Calculated properties

MACE-MPA-0 (machine-learned potential) run on InGa4AlP6 [R3], ε_biax = +2% in the (0001) plane finished: strain energy per atom = 8.786 meV atom⁻¹, average in-plane stress (tensile positive) = 3.118 GPa
SevenNet-0 (machine-learned potential) run on 19H-silicon carbide, ε_biax = -0.5% in the (10-10) plane finished: strain energy per atom = 0.692 meV atom⁻¹, average in-plane stress (tensile positive) = -2.131 GPa
GGA-PBEsol run on Hf2GeSiO8 [I-4], ε_biax = -0.8% in the (001) plane (remark: doubtful) finished: strain energy per atom = 2.195 meV atom⁻¹
PET-MAD-S 1.6 (machine-learned potential) run on Y2ScInN4 [C2/m], +1% biaxial strain in the (100) plane finished: strain energy per atom = 3.122 meV atom⁻¹, average in-plane stress (tensile positive) = 3.698 GPa
SevenNet-0 (machine-learned potential) run on ordered Zr0.6Ti0.4N [C2/m], ε_biax = -4.5% in the (100) plane finished: strain energy per atom = 85.24 meV atom⁻¹, average in-plane stress (tensile positive) = -29.08 GPa
GGA-PBE run on CuNbO3 [R-3c], -2% biaxial strain in the (0001) plane finished: strain energy per atom = 10.07 meV atom⁻¹
GFN1-xTB (tight binding) run on ordered Sn0.25Ge0.375Si0.375 [Cm], uniaxial [100] strain of +2.4%, laterally clamped finished: strain energy per atom = 5.218 meV atom⁻¹, applied uniaxial stress (σ > 0 for tension) = 2.731 GPa
GGA-PBEsol run on SnPtSe4, sheet, -1% biaxial strain in its plane finished: strain energy per atom = 2.236 meV atom⁻¹, mean normal membrane stress (tension positive) = -0.897 N/m